crystal; system; method; remark; IP (bulk VBM, average of both sides) [eV]
freestanding ZrO2 membrane with (110) faces and 6 cation layers, derived from the tetragonal P42/nmc polymorph; indexed on a 3.6 × 3.6 × 5.2 Å cell, in-plane lattice relaxed, with areas as cut, bare; one-shot HSE06 on r2SCAN+rVV10 orbitals and geometries; "this method missed its lab check; the k-mesh can miss a band edge"; 8.91
slab model of the orthorhombic Pbcn HfO2 (100) surface (free-standing, 5 cation layers); indexed on a 4.9 × 5.7 × 5.2 Å cell, bare; HSE06 on r2SCAN+rVV10 geometries; "this method missed its lab check; the k-mesh can miss a band edge"; 8.88